First-principles data

## amorphous hydrogenated silicon carbonitride (a-SiCN:H) containing 21 at.% hydrogen (Si₄₆N₃₂C₂₆H₂₈ model), reaction Si-N + H2 → Si-H + H-N of one molecule with one Si-N bond, at one 1.87 Å bond picked for a low transition state, with the attacked Si bonded to 3 N and 1 C, and the leaving N to 3 Si at angles of 108° and 133° to the bond
r²SCAN on r²SCAN+rVV10 geometries results
remark: not checked against measurements; the glass is a bond-switching model; this glass's gap and easiest reactions may be those of defects
energy of the molecule beside the bond before it reacts (relative to the free gas and the empty glass): 1.09 eV

## glassy Ta₃N₅, reaction Ta-N + NH3 → Ta-NH2 + H-N of one molecule with one Ta-N bond, at one 1.97 Å bond picked for a low transition state, with the attacked Ta bonded to 5 N, and the leaving N to 3 Ta at angles of 100° and 135° to the bond
rev-vdW-DF2 on r²SCAN+rVV10 geometries results
remark: not checked against measurements; a learned potential made the glass; other bonds change too; the search is unsure in glasses with a metal
energy of the molecule beside the bond before it reacts (relative to the free gas and the empty glass): -0.01 eV

## glassy As₂Se₃, reaction As-Se + HCl → As-Cl + H-Se of one molecule with one As-Se bond, at one 2.42 Å bond picked as typical, with the attacked As bonded to 3 Se, and the leaving Se to 2 As at an angle of 100° to the bond
r²SCAN+rVV10 results
remark: not checked against measurements; a learned potential made the glass
energy of the molecule beside the bond before it reacts (relative to the free gas and the empty glass): 0.80 eV

## glassy Hf₂Si₂O₅N₂, reaction Hf-O + NH3 → Hf-NH2 + H-O of one molecule with one Hf-O bond, at one 2.24 Å bond picked for a low transition state, with the attacked Hf bonded to 6 O, and the leaving O to 1 Si and 2 Hf at angles of 98° and 142° to the bond
r²SCAN on r²SCAN+rVV10 geometries results
remark: not checked against measurements; a learned potential made the glass; other bonds change too; the search is unsure in glasses with a metal; includes a lasting rearrangement of the glass
energy of the molecule beside the bond before it reacts (relative to the free gas and the empty glass): -0.32 eV